formula	symmetry	case	theory	remark	result
tetragonal AlGaPbS4	No. 125	-	PET-OMAD-S (machine-learned potential)	-	elastic stiffness constant C44 19.53 GPa; νH 0.274; longitudinal wave speed cL in a polycrystal 3.918 km s⁻¹; vt (polycrystal) 2.187 km s⁻¹; ΘD (elastic) 256.3 K
N	Immm	at 1.5 GPa	MACE-MPA-0+D3(BJ) (machine-learned potential)	doubtful: it relaxed to a cell whose proportions differ from the given one's by over 8%	volume per atom 19.2 Å3/atom
rhombohedral AuLiH2	No. 166	+1.5% uniaxial strain along [0001]	B1WC	-	calculated minimum direct band gap 1.276 eV
TiGaB	P-6m2	-0.5% biaxial strain in the (0001) plane	PBEsol	-	cell parameter a 3.503 Å; lattice parameter c 3.348 Å; D_calc 5.994 g/cm³; avg. NN distance rNN 2.223 Å; min. Ti–1NN distance 2.625 Å; largest Ti–ligand distance in the first coordination shell 2.625 Å
rhombohedral ordered AlP0.2As0.6Sb0.2	No. 160	-	PBEsol	-	electron effective mass m* 0.33 mₑ
Sn5S2Se2Te	R3m	+2.4% biaxial strain in the (10-10) plane	HSE06	-	average of the two in-plane principal stresses (tension taken as positive) 1.133 GPa
orthorhombic CuCdSb2	No. 38	-	PBEsol	-	D(E) averaged from about 0.2 eV below to about 0.2 eV above EF 0.330 states/eV per atom; Fermi velocity averaged over the Fermi surface 9.748 10⁵ m/s; G_VRH 13.31 GPa; Young's modulus (Voigt–Reuss–Hill average) 36.03 GPa; direction-averaged Drude plasma frequency 6.468 eV; direction-averaged resistivity scaling figure of merit (ρ0λ) 13.30 10⁻¹⁶ Ω m²
SnPb3C2Ge2	Pmm2	+0.8% biaxial strain in the (001) plane	LDA	-	D(E) averaged from about 0.2 eV below to about 0.2 eV above EF 0.265 states/eV per atom
monoclinic ordered Ge0.5Sn0.5SSe	No. 6	-	r2SCAN+rVV10	-	D_calc 4.964 g/cm³; avg. NN distance rNN 2.516 Å; cell parameter a 6.057 Å; b-axis lattice constant 3.626 Å; lattice parameter c 6.297 Å; interaxial angle β in the conventional cell 90.14 °
AgIn3Sb2Te2	P-4m2	+1% biaxial strain in the (001) plane	optB88-vdW	-	volume per atom 36.7 Å3/atom
MoRu4Al3	P4/mmm	-	PBEsol	-	volume per atom 13.5 Å3/atom
orthorhombic ordered Si0.5Ge0.5Cl2	No. 31	+1% biaxial strain in the (100) plane	LDA	without LO-TO splitting	maximum zone-center phonon frequency (no LO-TO splitting) 607 1/cm
monoclinic ordered Hf0.5Zr0.5STe	No. 8	+2% biaxial strain in the (100) plane	LDA	-	D(E) averaged from about 0.2 eV below to about 0.2 eV above EF 0.100 states/eV per atom
monoclinic ordered Sc0.25Ga0.25Al0.5N	No. 6	-	r2SCAN	-	formation energy from the elements -1.43 eV/atom
orthorhombic MoTiSi2	No. 71	-	OFR2	doubtful: it includes the strain energy of another functional's geometry	formation energy from the elements -0.32 eV/atom
monoclinic InBiNa2S4	No. 10	-	LDA	doubtful: it includes the strain energy of another functional's geometry	formation energy from the elements -0.90 eV/atom